When MnY₂C₂ (space group C2/m) is calculated with DFT-r2SCAN, the mean Bader atomic volume of yttrium is 15.6 Å³, the mean Bader atomic volume of manganese is 16.8 Å³ and the mean Bader atomic volume of carbon is 16.9 Å³. We ran DFT-r2SCAN on AlAgSe₂ (space group R3̄m) and found that its mean Bader atomic volume of silver is 27.7 Å³, its mean Bader atomic volume of aluminum is 5.4 Å³ and its mean Bader atomic volume of selenium is 29.8 Å³. When AgPt₄Fe₃ (space group P4/mmm) is calculated with DFT-r2SCAN, the mean Bader atomic volume of iron is 9.9 Å³, the mean Bader atomic volume of platinum is 17.8 Å³ and the mean Bader atomic volume of silver is 14.8 Å³. We ran DFT-r2SCAN on NbKRb₂OF₅ (space group I4mm) and found that its mean Bader atomic volume of rubidium is 27.8 Å³, its mean Bader atomic volume of potassium is 17.8 Å³, its mean Bader atomic volume of niobium is 10.9 Å³, its mean Bader atomic volume of oxygen is 19.0 Å³ and its mean Bader atomic volume of fluorine is 16.8 Å³. When Ba3Mg7In2 (space group P2/m) is calculated with DFT-r2SCAN, the mean Bader atomic volume of barium is 33.9 Å³, the mean Bader atomic volume of magnesium is 25.8 Å³ and the mean Bader atomic volume of indium is 56.9 Å³. When TiFeP (space group Pnma) is calculated with DFT-r2SCAN, the mean Bader atomic volume of titanium is 9.6 Å³, the mean Bader atomic volume of iron is 11.3 Å³ and the mean Bader atomic volume of phosphorus is 16.8 Å³. We ran DFT-r2SCAN on Ga₃RuZr₃ (space group C2/m) and found that its mean Bader atomic volume of zirconium is 16.1 Å³, its mean Bader atomic volume of ruthenium is 20.9 Å³ and its mean Bader atomic volume of gallium is 20.0 Å³. When GaNi₈As₂ (space group C2/m) is calculated with DFT-r2SCAN, the mean Bader atomic volume of nickel is 10.9 Å³, the mean Bader atomic volume of gallium is 11.7 Å³ and the mean Bader atomic volume of arsenic is 14.2 Å³. We ran r2SCAN+U on Ge₂MoO₆ (space group C2/c) and found that its mean Bader atomic volume of germanium is 7.5 Å³, its mean Bader atomic volume of molybdenum is 10.8 Å³ and its mean Bader atomic volume of oxygen is 15.3 Å³. We ran DFT-r2SCAN on Mn₅NbSc₂B₂ (space group P4/mbm) and found that its mean Bader atomic volume of scandium is 10.5 Å³, its mean Bader atomic volume of niobium is 17.5 Å³, its mean Bader atomic volume of manganese is 14.2 Å³ and its mean Bader atomic volume of boron is 11.3 Å³. When SnAl₄Zn₃Sr₂ (space group P4̄m2) is calculated with DFT-r2SCAN, the mean Bader atomic volume of strontium is 19.4 Å³, the mean Bader atomic volume of zinc is 24.7 Å³, the mean Bader atomic volume of aluminum is 17.6 Å³ and the mean Bader atomic volume of tin is 32.9 Å³. We ran r2SCAN+rVV10 on LaSrO₂I (space group Cmcm) and found that its mean Bader atomic volume of strontium is 18.6 Å³, its mean Bader atomic volume of lanthanum is 21.6 Å³, its mean Bader atomic volume of oxygen is 15.6 Å³ and its mean Bader atomic volume of iodine is 48.4 Å³. We ran DFT-r2SCAN on MnCrV (space group P4mm) and found that its mean Bader atomic volume of vanadium is 11.6 Å³, its mean Bader atomic volume of chromium is 13.4 Å³ and its mean Bader atomic volume of manganese is 14.6 Å³. We ran DFT-r2SCAN on Fe₃Sr₃N₅ (space group P1̄) and found that its mean Bader atomic volume of strontium is 17.5 Å³, its mean Bader atomic volume of iron is 10.1 Å³ and its mean Bader atomic volume of nitrogen is 15.9 Å³. We ran DFT-r2SCAN on Sr3Cu4Ga4 (space group I-43m) and found that its mean Bader atomic volume of strontium is 19.7 Å³, its mean Bader atomic volume of copper is 17.1 Å³ and its mean Bader atomic volume of gallium is 24.9 Å³. When Ca₇SeBr₁₂ (space group R3̄) is calculated with r2SCAN+rVV10, the mean Bader atomic volume of calcium is 13.7 Å³, the mean Bader atomic volume of selenium is 38.0 Å³ and the mean Bader atomic volume of bromine is 42.0 Å³. When Ir₂RuSc₈ (space group C2/m) is calculated with DFT-r2SCAN, the mean Bader atomic volume of scandium is 13.0 Å³, the mean Bader atomic volume of ruthenium is 41.4 Å³ and the mean Bader atomic volume of iridium is 38.5 Å³. When CsZnI3 (space group Cmc21) is calculated with r2SCAN+rVV10, the mean Bader atomic volume of cesium is 42.2 Å³, the mean Bader atomic volume of zinc is 15.2 Å³ and the mean Bader atomic volume of iodine is 50.3 Å³. We ran DFT-r2SCAN on Pd6AuH3 (space group P1) and found that its mean Bader atomic volume of palladium is 15.2 Å³, its mean Bader atomic volume of gold is 18.2 Å³ and its mean Bader atomic volume of hydrogen is 2.7 Å³. We ran r2SCAN+rVV10 on PbF₄ (space group I4/mmm) and found that its mean Bader atomic volume of lead is 12.9 Å³ and its mean Bader atomic volume of fluorine is 14.4 Å³. When CoMnTaTi (space group F4̄3m) is calculated with DFT-r2SCAN, the mean Bader atomic volume of titanium is 9.5 Å³, the mean Bader atomic volume of tantalum is 15.2 Å³, the mean Bader atomic volume of manganese is 15.1 Å³ and the mean Bader atomic volume of cobalt is 14.8 Å³. We ran DFT-r2SCAN on Ca3Mg2Sn4 (space group C2/m) and found that its mean Bader atomic volume of calcium is 16.2 Å³, its mean Bader atomic volume of magnesium is 8.2 Å³ and its mean Bader atomic volume of tin is 47.1 Å³. When Li₂FrCl₃ (space group Pbcn) is calculated with r2SCAN+rVV10, the mean Bader atomic volume of francium is 41.6 Å³, the mean Bader atomic volume of lithium is 3.5 Å³ and the mean Bader atomic volume of chlorine is 35.3 Å³. We ran DFT-r2SCAN on Mn5Fe2 (space group C2/c) and found that its mean Bader atomic volume of manganese is 13.2 Å³ and its mean Bader atomic volume of iron is 13.6 Å³.